Simulation summary

Ca3PtAl3Sn2 [P-62m] by HSE06 hybrid DFT → theoretical bandgap energy 0.0 eV
Fe3InSn2 [Cmmm] by HSE06 hybrid DFT (remark: not the ground state) → volume 19 A^3/atom